Calculated properties

With r2SCAN+rVV10 + harmonic transition-state theory on rescaled r2SCAN geometries and vibrations, we obtain for B migration by the interstitial mechanism in TaC in Fm-3m (under 1 bar each of B2H6 and H2, as if the solution stayed dilute and no compound formed) (remark: not checked against measurements) a log10 permeability in atoms/(m·s) at 100 °C of -42.1, a log10 permeability in atoms/(m·s) at 400 °C of -11.0 and a log10 permeability in atoms/(m·s) at 800 °C of 3.5. With DD-PBE0, we obtain for an O vacancy in amorphous In-Ga-Zn oxide (In:Ga:Zn = 1:3:2) (168-atom sample no. 6) (remark: a learned potential made the glass; not checked against measurements) a percolation threshold energy for long-range hopping above the most stable site, charge state +2 of 1.73 eV. With r2SCAN on r2SCAN+rVV10 geometries, we obtain for the reaction Si-C + HF → Si-F + H-C of one molecule with one Si-C bond in hydrogenated amorphous silicon carbon nitride (SiCN:H) with 39 at.% H (model composition Si36N22C28H54) (at a representative 1.85 Å Si–C bond, attacked Si coordinated by 1 H, 1 N and 2 C, leaving C by 1 H and 3 Si at 106°, 110° and 116° to the bond) (remark: barely checked against measurements; the glass is a bond-switching model; probably about 0.2 eV too low, to judge by coupled cluster on molecules) an E(TS) − E(free molecule) − E(empty glass) of 1.87 eV and an activation energy relative to the molecule's lowest-energy state next to the bond of 2.44 eV. With DFT (r2SCAN), we obtain for a MIM capacitor stack with an amorphous Al2O3 dielectric, TiN(001) electrodes and 5.2 added O atoms per nm² (interface #2) (remark: one small model of the interface; the same calculation in HSE06 failed its lab check) an E_CBM(oxide) − E_F of 1.98 eV. Calculations on the gas-phase reaction SnMe3(SH) → SnMe3 + SH with a collision-limit estimate on PBE0-D3(BJ) (remark: not checked against measurements) yield an upper limit of log10 k∞ (k∞ in s⁻¹) at 200 °C of -18.3, an upper limit of log10 k∞ (k∞ in s⁻¹) at 300 °C of -12.1 and an upper limit of log10 k∞ (k∞ in s⁻¹) at 400 °C of -7.7. With rev-vdW-DF2, we obtain for coherently strained Mo on Al(100) (remark: the same calculation in r2SCAN+rVV10 missed its lab check on wetting; a layer relaxed to another structure in this method) a ΔE per atom for adding monolayer 2 from unstrained bulk metal of 0.40 eV and a ΔE per atom for adding monolayer 3 from unstrained bulk metal of 0.28 eV. Calculations on one Sn atom on free-standing monolayer 1H-MoS2 with a 21.8° tilt boundary of pentagons and heptagons, with Mo-Mo bonds (at the transition state for passing through) with r2SCAN+rVV10 yield an energy required to deform the sheet of 2.65 eV. Calculations on gaseous YF3⁺ (doublet, cation of: yttrium trifluoride) with ωB97X-D3(BJ) yield a zero point energy (ZPE) of 0.130 eV. With ωB97X-D3(BJ), we obtain for the gas-phase reaction Hf(CH3O)(MeCp)2(CH3) + Si(OH)(NH2)3 → Hf(OSi(NH2)3)(CH3O)(MeCp)(CH3) + MeCpH (second reactant: a molecular model of a silanol on nitride; surface modeled: silicon nitride; MeCpH: 1-methylcyclopentadiene) a length of the new hafnium–oxygen bond in the first reaction product of 1.96 Å, a MBO of the newly formed Hf–O bond in product 1 of 0.98, a Hf Hirshfeld charge (first product) of 0.70 e, a H-C bond length in the second product (bond formed by the reaction) of 1.11 Å and a MBO(H–C) for the new bond in the second product of 0.92. Calculations on gaseous Mg(OAc) (name: (acetato)magnesium) with binary-encounter-Bethe (BEB) theory on Hartree-Fock orbitals with an ωB97M-V threshold (remark: not checked against measurements) yield a σ_max (total electron-impact ionization) of 9.45 Å² and an incident electron energy at maximum ionization cross section of 76 eV. With ωB97X-D3(BJ), we obtain for the transition state for the gas-phase abstraction reaction VCl4 + H → VCl3 + HCl (on the triplet surface) a V-Cl distance (breaking bond) of 2.13 Å, a V-Cl Mayer bond order (breaking bond) of 1.12, an interatomic distance R(H-Cl) of the incipient bond of 2.11 Å and a Mayer bond order of the forming H-Cl bond of 0.12. With RPBE//rev-vdW-DF2, we obtain for NH3 on W(110) (remark: the same calculation in rev-vdW-DF2 missed its lab check) an E_ad (negative = bound) of -0.76 eV. Calculations on the vacancy-vacancy pair (VO–VO) in A-type lanthanum(III) oxide (charge +1, spin 1/2, on the O site with 6 La at a mean 2.73 Å and the O site with 4 La at a mean 2.39 Å, about Cs symmetry, nucleus: La with 6 O at 2.35 to 2.62 Å, 4.02 Å from the atom with the most spin) with hybrid DFT (HSE06) yield an atomic spin population (Voronoi partitioning) of 0.136 electrons, a l = 0 projected spin population in the atom's PAW sphere of 0.003 electrons, a p-orbital spin population in the atom's PAW sphere of 0.005 electrons, an integrated d spin density inside the atomic PAW sphere of 0.043 electrons and a f-projected spin magnetization within the atom's PAW sphere of 0.004 electrons. With DFT (r2SCAN), we obtain for O migration by the interstitial mechanism in Rh in Fm-3m (at the highest saddle for diffusion in three dimensions, O next to 3 Rh) an energy ħω of the lower of the two O modes transverse to the diffusion path (frozen lattice) of 76 meV and a higher O vibrational frequency ħω normal to the jump path in a rigid host lattice of 76 meV. Calculations on Mo in Im-3m (in uniaxial strain normal to (111), lateral lattice held) with DFT (PBEsol) (remark: past the first instability in r2SCAN) yield a σ_true (tension, ε = 51%) of 45.1 GPa. With r2SCAN+rVV10, we obtain for Pt/1T-SnS2 monolayer with one upper-face S monovacancy (one Pt atom, no substrate) (adsorption from the upper side, relaxed) a net atomic charge of Pt from Bader analysis of -0.65 e, a Hirshfeld spin moment of Pt of 0.00 Bohr magnetons, a net magnetic moment (spin) of 0 Bohr magnetons and a shortest Pt-Sn distance of 2.59 Å. With HSE06 on r2SCAN geometries, we obtain for an In atom (neighbours O at 2.10, 2.13, 2.15, 2.23, 2.26 and 2.40 Å; nearest metal Zn at 3.07 Å; 4.02 Å from the defect) at an O vacancy holding one H (charge 0; as H on metal; the missing O was bonded to 1 In, 1 Ga and 1 Zn; nearest metals Ga at 1.6 Å, In at 1.8 Å, Ga at 2.6 Å, Ga at 3.5 Å and Ga at 3.6 Å) in amorphous InGaZnO4 (remark: a learned potential made the glass; the structure isn't a minimum in HSE06; this form is never the stable one in HSE06) a site-projected s spin magnetisation (PAW sphere) of 0.002 electrons, a p-orbital spin population in the atom's PAW sphere of 0.001 electrons and an on-site d spin population (PAW sphere) of 0.001 electrons. Calculations on the coherent twin boundary on (111) in Cu3Au in Pm-3m (under 3% compressive strain along the plane's normal, counting the work against that constant stress) with LDA on r2SCAN geometries (remark: not checked against measurements) yield a fault energy per unit area of 47.8 mJ/m². Calculations on the reaction SiF2I* → SiF2* + I* on Ni/Si-terminated NiSi(010) (axes b < a < c) with rev-vdW-DF2 yield a Si–I distance in the transition state, breaking bond of 2.77 Å, an imaginary frequency of the transition state (magnitude, rigid slab) of 95 cm-1, a q_Bader(ads) at the TS of -0.43 e and a ZPE correction to E_a,fwd of -0.02 eV. Calculations on gaseous Ta(OMe)2 (name: dimethoxotantalum) with ωB97X-D3(BJ) (remark: a ground state's spin is unsure) yield a zero point energy (ZPE) of 2.282 eV. With HSE06 on r2SCAN+rVV10 geometries, we obtain for P42/nmc tetragonal HfO2 containing 6.25% cerium on the metal sites (in-plane lattice fixed to the polar phase's (001) plane at 0% biaxial strain, most stable orientation of this phase, one Hf30Ce2O64 special quasirandom structure) (remark: the same calculation in r2SCAN+rVV10 missed its lab check) a ΔE vs. polar Pca21 film of 68.0 meV per formula unit. Calculations on atomic N adsorbed on hydroxylated rutile SnO2(110), with 4.7 terminal OH and 4.7 bridging OH per nm² (coverage 0.78 per nm²) with r2SCAN+rVV10 (remark: not checked against measurements; the gap nearly closes, so it's sensitive to the cell and method; a lower structure may have been missed; depends on the slab's thickness; at best metastable, as a reacted form is lower in r2SCAN+rVV10; a bond of the surface opens) yield an energy of adsorption, negative when adsorption is favorable of -0.95 eV and an adsorption energy E_ads, with ½ E(N2) as the adsorbate reference of 3.84 eV. With RPBE//r2SCAN+rVV10, we obtain for the etch step (*Si)2(*SiF)SiF + HF(g) → (*Si)2SiF2 + *SiHF (HF breaking the Si-Si dimer bond) on Si(100)-(2×1), with one F on each dimer atom (1.18 nm² cell) (remark: r2SCAN+rVV10 missed its lab check on barriers) an activation barrier relative to the adsorbed state of 1.43 eV, a transition-state energy relative to the separated reactants of 1.50 eV, a barrier height for the reverse reaction of 2.40 eV and an E_a,overall (largest rise from any state to a later one) of 1.50 eV. With harmonic transition-state theory on RPBE//rev-vdW-DF2, we obtain for the reaction SiHOH* → OH* + SiH* on Ru/Si-terminated CsCl-type RuSi(110) a log10 k_f(200 °C) in s⁻¹ of -0.7, a log10 k_f(300 °C) in s⁻¹ of 1.6, a log10 k_f(400 °C) in s⁻¹ of 3.2 and a log10 k_b (s⁻¹ per site, unit coverages) at 300 °C of 8.7.